{"formula": "gaseous [Al(NHtBu)3]2", "xc": "PBE0-D3(BJ)", "shortest Al–N bond distance between the central atom and a ligand [Å]": 1.810, "maximum centre–ligand Al–N bond distance [Å]": 1.968, "IAO partial charge of the central Al atom [e]": 1.11, "Q_Bader of the central Al [e]": 2.48, "M···M distance (M = central atom) [Å]": 2.866}
{"formula": "bulk Si (Fd-3m) containing N_Si defects at a site fraction of 1.56% (7.7×10²⁰ cm⁻³)", "case": "periodic array of neutral dopants, at the undoped r2SCAN lattice, site symmetry 3m", "xc": "r²SCAN", "remark": "not checked against measurements; another form is close in energy, and other methods may prefer it", "average distance from N to its nearest neighbors [Å]": 2.173, "shortest nearest-neighbour bond length at the nitrogen atom [Å]": 1.853, "longest first-neighbour distance around the nitrogen atom [Å]": 3.132, "displacement of the N atom from its ideal lattice site [Å]": 0.57, "supercell magnetic moment per dopant atom [μB]": 1, "average bond length of the replaced host atom before doping [Å]": 2.357}
{"formula": "C49 TiSi2", "sg": "Cmcm", "case": "r2SCAN structure, axes a < c < b", "xc": "HSE", "Sharvin conductance per unit area through the (001) plane [×10¹⁵ S/m²]": 0.366, "Sharvin conductance per unit area through the (100) plane [×10¹⁵ S/m²]": 0.348, "Sharvin conductance per unit area through the (010) plane [×10¹⁵ S/m²]": 0.207, "Sharvin conductance per unit area through the (110) plane [×10¹⁵ S/m²]": 0.343, "Sharvin conductance per unit area through the (101) plane [×10¹⁵ S/m²]": 0.370, "Sharvin conductance per unit area through the (011) plane [×10¹⁵ S/m²]": 0.359}
{"formula": "the reaction Al(CH3CH(CH2)CH3)3(g) + 1/2 [NiCl2]2(g) → Ni(s) + Al(CH3CH(CH2)CH3)Cl2(g) + 2 CH3C(CH2)CH3(g) + H2(g)", "xc": "optB88-vdW//rev-vdW-DF2", "remark": "this method missed its lab check, putting depositions too far uphill", "electronic energy of reaction [eV]": -1.65, "reaction free energy ΔG(T = 200 °C, p_i = 1 bar for each gas) [eV]": -3.61, "reaction free energy ΔG(T = 300 °C, p_i = 1 bar for each gas) [eV]": -3.95, "reaction free energy ΔG(T = 400 °C, p_i = 1 bar for each gas) [eV]": -4.30}
{"formula": "pseudomorphic AlAs on GaAs(001)", "case": "mean line of the regular As atoms inside the AlAs in a stack", "xc": "PBEsol ΔSCF on HSE06 geometries", "remark": "one small model of the interface; includes this model's interface dipole", "As 3d binding energy relative to gas-phase AsH₃ (solid referenced to the GaAs valence band maximum, gas to the vacuum level) [eV]": -8.02}
{"formula": "wurtzite Al0.75Sc0.25N with Ge on 12.5% of the cation sites and compensating vacancies on 4.17% of the cation sites", "case": "stress-free, one quasi-random Al28Sc12Ge6N48 cell", "xc": "r2SCAN+rVV10", "remark": "this method missed its lab check", "in-plane optical dielectric constant (perpendicular to c)": 4.95, "out-of-plane optical dielectric constant (parallel to c)": 5.15}
{"formula": "a-SiN:H with 20 at.% H (Si₄₄N₆₂H₂₆ model)", "case": "reaction Si-N + H2O → Si-OH + H-N of one molecule with one Si-N bond, at one 1.8 Å bond picked as typical, with the attacked Si bonded to 4 N, and the leaving N to 3 Si at angles of 113° and 140° to the bond, in the product", "xc": "r2SCAN+rVV10", "remark": "the glass is a bond-switching model; the attacked bond doesn't fully break", "distance of the departing nitrogen atom from the attacked silicon atom [Å]": 2.02, "Si–O distance (attacked atom to the molecule's O) [Å]": 1.71, "distance between the O of the molecule and the transferred H [Å]": 3.24, "d(N_leaving–H_transferred) [Å]": 1.03}
{"formula": "isolated neutral Ne–Ti diatomic system", "case": "lowest electronic state found, relative to the separate atoms", "xc": "scalar-relativistic LDA", "remark": "not checked against measurements", "interaction energy ΔE_int at 1.5 Å [eV]": 4.264, "interaction energy ΔE_int at 1.6 Å [eV]": 2.574, "interaction energy ΔE_int at 1.8 Å [eV]": 0.927, "interaction energy ΔE_int at 2 Å [eV]": 0.320, "interaction energy ΔE_int at 2.2 Å [eV]": 0.073, "interaction energy ΔE_int at 2.4 Å [eV]": -0.008}
{"formula": "reaction of the H₂F₃⁻ anion with Si(OH)₂F–OSi(OH)₃ (model compound for SiO₂) that cleaves the Si–O linkage in water", "case": "3 further explicit waters, etchant at 1 mol/L, associative path", "xc": "LC-ωPBE-D3(BJ)/SMD//B3LYP-D4", "remark": "this method missed its lab check; the change with temperature is unreliable", "decadic logarithm of the Eyring–Polanyi rate per bond in s⁻¹ at 80 °C with etchant at 1 mol dm⁻³": 6.0}
{"formula": "gaseous RuH2Cl2", "case": "name: dichlorodihydridoruthenium", "xc": "PBE0-D3(BJ)//ωB97X-D3(BJ)", "remark": "not checked against measurements", "vertical ionization energy [eV]": 9.94, "adiabatic ionization energy (rearranged cation) [eV]": 9.05, "VEA [eV]": 2.33, "AEA [eV]": 2.56, "VDE of the anion [eV]": 2.82}
{"formula": "O vacancy near the interface of SiO2 on relaxed Si0.25Ge0.75(001)", "case": "0.1 Å into the Si0.25Ge0.75 from interface 1, total charge 0, reaction: Si-Si + H2 → Si-H + H-Si", "xc": "HSE", "remark": "one path at one site in one model; not checked against measurements", "reverse energy barrier [eV]": 1.75}
{"formula": "wurtzite AlN(0001) film sandwiched between N-terminated HfN(111) electrodes under short-circuit conditions", "case": "8 cation planes thick, rock-salt HfN strained to fit the film, abrupt single-domain model, at the interface that the polarization points away from", "xc": "r2SCAN+rVV10", "remark": "not checked against measurements", "2D density of N_film–N_electrode contact pairs [per nm²]": 12.0, "shortest interatomic distance between nitrogen in the film and nitrogen in the electrode [Å]": 1.53, "average length of contacts between film N and electrode N atoms [Å]": 1.53}
{"formula": "clean W(110)", "case": "surface W atom (bonded to H and 10 W, and to C of the adsorbate; level with the adsorbate-free surface's top heavy atom) beside intact adsorbed acetylacetone (enol), coverage 0.88 per nm²", "xc": "r2SCAN+rVV10", "r(W-H) [Å]": 2.10, "min. W-W bond distance [Å]": 2.70, "longest W–W bond length [Å]": 3.17, "bond length between surface W and adsorbate C [Å]": 2.71}
{"formula": "PdGe", "sg": "Pnma", "case": "slip by [010] on (101), between atomic planes 1.60 Å apart, axes b < a < c", "xc": "r²SCAN", "remark": "not checked against measurements", "unstable stacking fault energy γ_usf with relaxation only normal to the slip plane [mJ/m²]": 906, "fraction of the full slip at which the generalized stacking fault energy peaks, relaxed only along the normal": 0.5, "ideal shear strength (atoms relaxed only normal to the slip plane) [GPa]": 7.95}
{"formula": "interfacial Cl at coincident Cu(111)/w-AlN(000-1) (N-terminated)", "case": "one solute atom per 0.72 nm², matched at 13:9 surface cells, rotated by 13.9°, AlN strained by -2.2% and -2.2%", "xc": "r²SCAN", "remark": "this method missed its lab check; an idealized interface, with no sites tried inside the AlN; the fracture surfaces are metastable; the conductor would break within itself first; includes a transfer of charge that parted faces wouldn't have", "Δ(2γ_int) per solute atom in the Rice-Wang model, solute on the AlN fracture surface (negative = embrittling) [eV]": -1.55, "solute effect on work of separation, ΔW_sep per unit area, solute on the AlN cleavage surface [J/m²]": -0.35}
{"formula": "an isolated pair of neutral Co and Zn atoms", "case": "lowest electronic state found", "xc": "scalar-relativistic r2SCAN", "gap from the lowest to the next electron configuration found with the atoms 0.25 Å apart [eV]": 0.44, "gap from the lowest to the next electron configuration found with the atoms 0.3 Å apart [eV]": 0.53, "gap from the lowest to the next electron configuration found with the atoms 0.8 Å apart [eV]": 0.46, "gap from the lowest to the next electron configuration found with the atoms 0.9 Å apart [eV]": 0.42, "gap from the lowest to the next electron configuration found with the atoms 1 Å apart [eV]": 0.31, "gap from the lowest to the next electron configuration found with the atoms 1.1 Å apart [eV]": 0.57}
{"formula": "gaseous (tert-butylimido)tris(diethylamido)tantalum (Ta(NtBu)(NEt2)3)", "case": "Ta atom (bonded to 4 N), isolated molecule", "xc": "RPBE ΔSCF on r2SCAN+rVV10 geometries", "remark": "its lab check passed, but lacked some of these elements; its calibration, in a metal, may not carry over; less sure for a transition metal in a compound", "tantalum 4f7/2 ionisation energy referred to the vacuum level and calibrated against one measured line [eV]": 28.48}
{"formula": "methylated amorphous SiO2 (a model of SiOCH), with 2.8 Si-CH3 and 1.4 OH per nm²", "case": "reaction O-[C3H9Si]* + MoCl5 → O-MoCl4* + [C3H9Si]Cl at a full inhibitor layer of (dimethylamino)trimethylsilane (bound by SiMe3(NMe2) + H* → SiC3H9* + C2H7N; 0.7 per nm²), 1.45 nm² cell", "xc": "rev-vdW-DF2//r2SCAN+rVV10", "remark": "not checked against measurements; one patch of a glass that a learned potential made; the slab may have a lower form", "ΔE‡ relative to the separated reactants [eV]": 1.38, "activation energy from the adsorbed state [eV]": 1.86, "reaction energy from the separated reactants to the adsorbed products [eV]": -0.49, "reaction energy to the fully separated products, referenced to the separated reactants [eV]": -0.06}
{"formula": "YNiGa₂", "sg": "Cmcm, #63", "case": "r2SCAN structure, axes a < c < b", "xc": "HSE", "Sharvin conductance per unit area through the (111) plane [×10¹⁵ S/m²]": 0.492}
{"formula": "2×1-reconstructed Ge(100) with both atoms of each dimer terminated by one H apiece", "case": "methylsilane adsorbed, 1.28 nm² cell", "xc": "transition-state theory on HSE06-D3(BJ)//r2SCAN+rVV10", "remark": "not checked against measurements", "log10 of the rate coefficient for molecular desorption in s⁻¹ at 150 °C": 11.8, "log10 of the rate coefficient for molecular desorption in s⁻¹ at 250 °C": 12.4, "log10 of the rate coefficient for molecular desorption in s⁻¹ at 350 °C": 12.8, "log10 of the rate coefficient for molecular desorption in s⁻¹ at 450 °C": 13.0}
{"formula": "gas-phase reaction Ir(CH2CHCH2)(CO)3 → Ir(CO)3 + CH2CHCH2", "xc": "ωB97M(2)//PBE0-D3(BJ)", "remark": "not checked against measurements", "reaction enthalpy at 298 K [kJ/mol]": 298.0}
{"formula": "β-Ga₂O₃(010) slab with a fluorinated surface holding 11.6 F per nm²", "case": "ligand transfer F* + SnCl4 → Cl* + SnFCl3, which hands Cl to a top Ga atom (originally bonded to 3 F and 2 O), 1.37 nm² cell", "xc": "transition-state theory on r2SCAN+rVV10", "remark": "this method missed its lab check on barriers; a higher saddle may lie on the way; a lower path may exist; the barrier may be largely the molecule's release from another site; the products lie above the transition state; the surface is metastable, as it has a lower form", "log10 of the first-order rate constant in s⁻¹ for reaction of the adsorbed reactant at 150 °C": 5.3, "log10 of the first-order rate constant in s⁻¹ for reaction of the adsorbed reactant at 250 °C": 6.7, "log10 of the first-order rate constant in s⁻¹ for reaction of the adsorbed reactant at 350 °C": 7.7}
{"formula": "a-HfO₂-coated a-In₂O₃", "case": "In atom (bonded to 5 O at 2.09 to 2.19 Å; 2.6 Å from the defect's centre; 2.4 Å into the amorphous In2O3 from the interface) at an O vacancy with added 2 H (charge +4; 2.1 Å into the amorphous In2O3 from the interface) in a stack", "xc": "r2SCAN ΔSCF on HSE06 geometries", "remark": "atoms' shifts narrowly missed their lab check; one small model of the interface; the passivant doesn't stay bonded at the defect", "In 3d CLS vs. the same atom with the defect absent [eV]": 0.78}
{"formula": "gas-phase reaction AlH2(OMe) → AlH3 + HCHO", "xc": "PBE0-D3(BJ)", "magnitude of the imaginary vibrational frequency at the first-order saddle point [cm⁻¹]": 357, "breaking C-H bond length in the transition state [Å]": 2.299, "breaking Al-O bond length in the transition state [Å]": 2.018, "Al-H distance of the forming bond at the TS [Å]": 1.637}